Task: estimate the r²SCAN+rVV10 result for Ba$_3$Cu$_3$Ge$_{20}$ (space group Pm$\bar{3}$n).
Answer: calculated band gap 0.00 eV

Q: What does r²SCAN give for RbKAs (space group R$\bar{3}$m)?
A: The calculated least direct gap is 0.43 eV.

Measurements on ZnSe (F-43m) find a density of 5.265 g/cm³ and a cohesive energy of 125 kcal/mol.
Task: estimate the r²SCAN+rVV10 result for ZnSe.
Answer: density 5.34 g/cm³, energy above competing phases -494 meV/atom and cohesive energy 3.02 eV/atom

Task: estimate the r²SCAN result for LiMgTi$_2$TaC$_2$O$_3$ (space group P6$_3$mc).
Answer: bulk modulus 179 GPa